According to r2SCAN on r2SCAN+rVV10 geometries, a P atom (bonded to 3 Cl, and to Ru of the surface) of intact adsorbed PCl3 on clean RuAl(110) (adsorbed at a surface density of 1.00 × 10¹⁴ per cm²) (remark: at best metastable, as a reacted form is lower) has a net Bader charge of the phosphorus atom in the ground state of 1.27 e, a q_Bader(P) with the core hole (hole charge included) of 0.48 e and a gain in QTAIM electron population of the adsorbate due to the core hole (exaggerates the charge transfer) of 1.14. According to r2SCAN, P substituting for Ta at the (112) coherent twin boundary in tantalum (space group Im-3m, no. 229) (after in-plane rigid-body translation from the ideal configuration) has a Bader charge on P at the site closest to the fault plane of -1.39 e, a nearest-neighbour distance of P at the site closest to the fault plane of 2.662 Å, a net atomic charge of P from Bader analysis, far from the fault of -1.37 e, a shortest interatomic distance to P at a site far from the fault of 2.745 Å and a V_rel (far from the fault) of -5.7 Å³. According to r2SCAN, P on N's site next to P on N's site in wurtzite GaN (space group P63mc) (charge 0, atom: P with 4 Ga at 2.19 to 2.21 Å, part of the defect) has a net Bader charge on P in the ground state of -1.03 e. According to r2SCAN (VASP), P_N at the ISF on the (111) plane in aluminum nitride (space group F-43m, no. 216) (net charge 0 e) has a Bader charge on P at the site closest to the fault plane of -2.3 e, a minimum P–Al separation for the site nearest the fault plane of 2.176 Å, a P off-site displacement (site nearest the fault plane) of 0.01 Å, a net atomic charge of P from Bader analysis, far from the fault of -2.3 e, a shortest P–Al bond length far from the fault of 2.177 Å and an off-center displacement of P far from the fault of 0.01 Å. At the r2SCAN level, one P atom captured by the Ir monovacancy in Al1 Ir1 (space group Pm-3m, no. 221) (phosphorus with 8 Al and 6 Ir in its coordination shell) (remark: the real crystal is probably full of vacancies, unlike this ideal one) shows a net Bader charge of phosphorus of -1.28 e and a QTAIM atomic basin volume of P of 18.3 Å³. According to r2SCAN on r2SCAN+rVV10 geometries, a surface P atom (bonded to 3 In, and to Hf of the adsorbate; 0.3 Å below the adsorbate-free surface's top heavy atom) beside the adsorbed product of the step Hf(NMe2)4 → Hf(NMe2)3* + NMe2* on clean InP(110) (adsorbed at a surface density of 0.68 × 10¹⁴ per cm²) (remark: the product may have lower forms) has a net Bader charge of the phosphorus atom in the ground state of -1.09 e and a q_Bader(P) with the core hole (hole charge included) of -1.03 e. At the r2SCAN on r2SCAN+rVV10 geometries level, a P atom (bonded to 3 H, and to Ir of the surface) of intact adsorbed PH3 on Ir(111)-(2×2) with 0.25 ML of O in fcc sites (adsorbed at a surface density of 0.98 × 10¹⁴ per cm²) (remark: at best metastable, as a reacted form is lower) shows a net Bader charge of the phosphorus atom in the ground state of 1.76 e, a q_Bader(P) with the core hole (hole charge included) of 0.33 e and a gain in QTAIM electron population of the adsorbate due to the core hole (exaggerates the charge transfer) of 0.77. At the r2SCAN level, the O_Se–P_Se center in 2H-tungsten diselenide (2H polytype, at the measured lattice, charge -1, atom: P with 3 W at 2.44 Å and 1 O at 2.81 Å, part of the defect) shows a net Bader charge on P in the ground state of -0.57 e. At the r2SCAN level, P on N's site in beta-Si3N4 (space group P63/m) (charge +2, on the N site with 3 Si at 1.73 Å, atom: P with 1 N at 1.85 Å and 3 Si at 2.19 Å, part of the defect) shows a net Bader charge on P in the ground state of -0.80 e. At the r2SCAN on r2SCAN+rVV10 geometries level, a P atom (bonded to 3 H, and to Mo of the surface) of intact adsorbed PH3 on O-covered Mo(110) (0.50 ML, threefold sites, 2×1) (adsorbed at a surface density of 0.89 × 10¹⁴ per cm²) shows a net Bader charge of the phosphorus atom in the ground state of 1.47 e, a q_Bader(P) with the core hole (hole charge included) of 0.26 e and a gain in QTAIM electron population of the adsorbate due to the core hole (exaggerates the charge transfer) of 0.68. At the r2SCAN level, phosphorus in place of an tungsten atom in amorphous WN (averaged over sites) (remark: a learned potential made the glass) shows a P Bader charge of 1.64 e, an atoms-in-molecules (AIM) volume of P of 9.9 Å³, a local magnetic moment of P of 0.0 μ_B and a d_min(P–X), X = any neighbouring atom of 1.67 Å. According to r2SCAN on r2SCAN+rVV10 geometries, a P atom (in HP; bonded to H, and to 4 W of the surface) of reacted PH3 (split into HP (on W) and 2 × H (on W)) on bare W(110) (coverage 0.88 per nm²) (remark: other products may be lower) has a net Bader charge of the phosphorus atom in the ground state of -0.30 e, a q_Bader(P) with the core hole (hole charge included) of -0.73 e and a gain in QTAIM electron population of the adsorbate due to the core hole (exaggerates the charge transfer) of 0.97. At the r2SCAN level, P at a vacancy trap site in ruthenium (space group P63/mmc, no. 194) (phosphorus with 12 Ru in its first coordination shell) shows a net Bader charge of phosphorus of -0.34 e and a QTAIM atomic basin volume of P of 13.6 Å³. At the r2SCAN level, P on Si's site next to a vacancy of C in 4H-SiC (space group P63mc) (4H polytype, charge +1, on the C site with 4 Si at 1.88 to 1.90 Å and the Si site with 4 C at 1.89 to 1.90 Å, atom: P with 3 C at 1.86 Å, part of the defect) (remark: the vacancy's electrons may be shared out unevenly) shows a net Bader charge on P in the ground state of 1.24 e. At the r2SCAN level, interstitial P in zinc-blende GaP (space group F-43m) (charge +1) shows a P Bader charge (one atom, 3.3 Å from the defect center) of -0.77 e, a 2-atom average of the P net atomic charge (Bader) at 3.6 Å from the defect center of -0.78 e, a 2-atom average of the Ga net atomic charge (Bader) at 3.8 Å from the defect center of 0.80 e, a P Bader charge (one atom, 4.0 Å from the defect center) of -0.77 e, a 2-atom average of the Ga net atomic charge (Bader) at 4.0 Å from the defect center of 0.78 e and a Ga Bader charge (one atom, 4.8 Å from the defect center) of 0.81 e. According to r2SCAN, an P atom inserted into amorphous TaN (largest interstitial voids as initial sites, relaxed, arithmetic mean over sites) (remark: a learned potential made the glass) has a Bader partial charge of phosphorus at the transition state of the lowest-activation-energy hop of -0.75 e, a volume assigned to phosphorus by Bader partitioning at the transition state of the lowest-activation-energy hop of 17.8 Å³, an on-site magnetic moment of phosphorus at the saddle point of the lowest-activation-energy hop of 0.0 μ_B and a nearest-neighbor distance of P at the saddle point of the lowest-barrier hop of 2.04 Å. At the r2SCAN level, the point defect P_O in α-quartz silica (charge -1, atom: P with 2 Si at 2.09 to 2.10 Å, part of the defect) shows a net Bader charge on P in the ground state of -1.73 e. According to r2SCAN, substitutional P on the Rh site at the maximum of the generalized stacking fault energy (GSFE) curve for 1/6[11-2] slip on the (111) plane in rhodium metal (space group Fm-3m, no. 225) has a Bader charge on P at the site closest to the fault plane of -0.08 e, a nearest-neighbour distance of P at the site closest to the fault plane of 2.533 Å, a net atomic charge of P from Bader analysis, far from the fault of -0.08 e, a shortest interatomic distance to P at a site far from the fault of 2.486 Å and a V_rel (far from the fault) of -1.4 Å³. At the r2SCAN level, P on O's site in wurtzite ZnO (space group P63mc) (charge -1, atom: P with 4 Zn at 2.21 Å, part of the defect) shows a net Bader charge on P in the ground state of -0.95 e. At the r2SCAN on r2SCAN+rVV10 geometries level, a P atom (bonded to 3 F and Ni; one of 4 alike) of gaseous tetrakis(trifluorophosphine)nickel (Ni(PF3)4) (one molecule in free space) shows a net Bader charge of the phosphorus atom in the ground state of 2.43 e and a q_Bader(P) with the core hole (hole charge included) of 2.28 e. At the r2SCAN level, interstitial phosphorus (P_i) diffusion in nickel monosilicide (space group Pnma, no. 62) (at rest P takes a site of Ni and pushes that atom out, at the highest saddle for diffusion in three dimensions, P next to 4 Si and 5 Ni, host Si displaced off the lattice sites) shows a net Bader charge of phosphorus of -1.32 e and a QTAIM atomic basin volume of P of 14.6 Å³. According to r2SCAN, the C_N–P_Si center in sinoite (disilicon dinitride oxide) (charge 0, atom: P with 1 O at 1.60 Å, 1 C at 1.65 Å and 2 N at 1.67 to 1.68 Å, part of the defect) has a net Bader charge on P in the ground state of 3.34 e. At the r2SCAN level, the point defect P_i in copper (space group Fm-3m, no. 225) (competing low-energy geometry, P–Cu coordination number 7, d(P–nearest ideal Cu site) = 1.56 Å) shows a net Bader charge of phosphorus of -0.36 e and a QTAIM atomic basin volume of P of 12.7 Å³. At the r2SCAN level, P on N's site at the inversion domain boundary of the type IDB* on (10-10) in InN (space group P63mc) (charge 0) shows a Bader charge on P at the site closest to the fault plane of -1.14 e, a nearest-neighbour distance of P at the site closest to the fault plane of 2.416 Å, a net atomic charge of P from Bader analysis, far from the fault of -1.10 e, a shortest interatomic distance to P at a site far from the fault of 2.432 Å and a V_rel (far from the fault) of 15.9 Å³. According to r2SCAN on r2SCAN+rVV10 geometries, a P atom (bonded to 3 H, and to Co of the surface) of intact adsorbed PH3 on Si-terminated bare CoSi2(111) surface (outermost trilayer Si-Co-Si) (adsorbed at a surface density of 0.91 × 10¹⁴ per cm²) has a net Bader charge of the phosphorus atom in the ground state of 1.55 e, a q_Bader(P) with the core hole (hole charge included) of 0.18 e and a gain in QTAIM electron population of the adsorbate due to the core hole (exaggerates the charge transfer) of 0.78. At the r2SCAN level, P substituting for Sb at the (111) coherent twin boundary in gallium antimonide (space group F-43m, no. 216) (rotational twin, charge state 0) shows a Bader charge on P at the site closest to the fault plane of -0.86 e, a nearest-neighbour distance of P at the site closest to the fault plane of 2.438 Å, a net atomic charge of P from Bader analysis, far from the fault of -0.86 e, a shortest interatomic distance to P at a site far from the fault of 2.437 Å and a V_rel (far from the fault) of -19.7 Å³. According to r2SCAN, the point defect P_O in IGZO (space group P2/m, no. 10) (Ga and Zn ordered in rows, charge +1, on the O site with 2 Ga at 1.90 Å and 2 Zn at 1.99 to 2.34 Å, atom: P with 1 O at 1.71 Å, 1 Zn at 2.15 Å and 2 Ga at 2.28 Å, part of the defect) has a net Bader charge on P in the ground state of 0.09 e. According to r2SCAN, the point defect P_i in titanium disilicide (space group Fddd, no. 70) (another low site, P takes a site of Si and pushes that atom out, P next to 3 Si and 4 Ti, host Si displaced off the lattice sites, 0.44 Å from the nearest ideal Si site) has a net Bader charge of phosphorus of -1.53 e and a QTAIM atomic basin volume of P of 17.4 Å³. At the r2SCAN on r2SCAN+rVV10 geometries level, a P atom (bonded to 3 H, and to Ni of the surface) of intact adsorbed PH3 on clean NiAl(110) (adsorbed at a surface density of 1.08 × 10¹⁴ per cm²) shows a net Bader charge of the phosphorus atom in the ground state of 1.54 e, a q_Bader(P) with the core hole (hole charge included) of 0.21 e and a gain in QTAIM electron population of the adsorbate due to the core hole (exaggerates the charge transfer) of 0.76. At the r2SCAN level, an P atom inserted into amorphous Ti42C17N41 (largest interstitial voids as initial sites, relaxed, arithmetic mean over sites) (remark: a learned potential made the glass) shows a QTAIM charge of P at the equilibrium position of 0.29 e, a volume of the Bader basin of P at its resting site of 17.9 Å³, a magnetic moment of P at its equilibrium site of 0.0 μ_B and a d_min(P–X) at rest, X = any neighbouring atom of 1.76 Å. According to r2SCAN (VASP), P_As at the ISF on the (111) plane in gallium arsenide (space group F-43m, no. 216) (net charge 0 e) has a Bader charge on P at the site closest to the fault plane of -0.8 e, a minimum P–Ga separation for the site nearest the fault plane of 2.396 Å, a P off-site displacement (site nearest the fault plane) of 0.00 Å, a net atomic charge of P from Bader analysis, far from the fault of -0.8 e, a shortest P–Ga bond length far from the fault of 2.393 Å and an off-center displacement of P far from the fault of 0.00 Å. According to r2SCAN, the point defect P_O in bixbyite indium(III) oxide (space group Ia-3, no. 206) (charge +1, atom: P with 1 O at 1.70 Å and 3 In at 2.34 to 2.53 Å, part of the defect) has a net Bader charge on P in the ground state of 0.03 e.